First-principles data

According to BLYP, Ta4NbV2 [Cmmm] has a D(E) averaged from about 0.4 eV below to about 0.4 eV above E_F of 1.044 states/eV per atom.
According to optPBE-vdW, tetragonal TaNbNi4Al6 [I4/mmm] has a D(E) averaged from about 0.4 eV below to about 0.4 eV above E_F of 0.436 states/eV per atom.
At the r²SCAN+rVV10 level, orthorhombic LaNiSi [Fdd2] shows a D(E) averaged from about 0.4 eV below to about 0.4 eV above E_F of 0.725 states/eV per atom.
At the WC level, orthorhombic ZrSc2Pt3Pd3In3 [Imm2] shows a D(E) averaged from about 0.4 eV below to about 0.4 eV above E_F of 0.524 states/eV per atom.
According to DFT-r2SCAN, trigonal V2W [P-3m1] has a D(E) averaged from about 0.4 eV below to about 0.4 eV above E_F of 1.126 states/eV per atom.
According to AM05, C16 Zr2Ni has a D(E) averaged from about 0.4 eV below to about 0.4 eV above E_F of 1.165 states/eV per atom.
At the DFT-PBEsol level, monoclinic Co2Al2Si [C2/m] shows a D(E) averaged from about 0.4 eV below to about 0.4 eV above E_F of 0.581 states/eV per atom.
According to DFT-PBEsol, monoclinic BaSr3Cu4Sb4 [C2/m] has a D(E) averaged from about 0.4 eV below to about 0.4 eV above E_F of 0.221 states/eV per atom, a frequency of the highest optical mode at Γ in the computed cell of 191.4 1/cm and a ΔE_mix vs. P63/mmc BaCuSb and P63/mmc SrCuSb of 3.651 meV atom⁻¹.
At the PBEsol+U level, LaNdRh4Pt6 [Immm] shows a D(E) averaged from about 0.4 eV below to about 0.4 eV above E_F of 0.775 states/eV per atom, an electron spin polarization in an energy window around E_F of 0.26 % and a maximum atom-resolved spin moment of 1.001 μ_B.
At the DFT-r2SCAN level, tetragonal FeIr3 [P4/mmm] (+2.25% (001) biaxial strain, out-of-plane dimension fixed) shows a D(E) averaged from about 0.4 eV below to about 0.4 eV above E_F of 0.961 states/eV per atom, a frequency of the highest optical mode at Γ in the computed cell of 200.8 1/cm, a maximum atom-resolved spin moment of 3.327 μ_B, a strain energy of 27.86 meV atom⁻¹ and an average of the two in-plane principal stresses (tension taken as positive) of 13.53 GPa.
According to LAK, trigonal Ba2Pt3 [P-3m1] has a D(E) averaged from about 0.4 eV below to about 0.4 eV above E_F of 0.640 states/eV per atom.
At the r²SCAN+SOC level, Gd3ZrO [P-4m2] (-4.5% uniaxial strain along [001]) shows a D(E) averaged from about 0.4 eV below to about 0.4 eV above E_F of 0.869 states/eV per atom, a maximum atom-resolved spin moment of 6.937 μ_B and a largest orbital moment magnitude on any atom of 0.014 μ_B.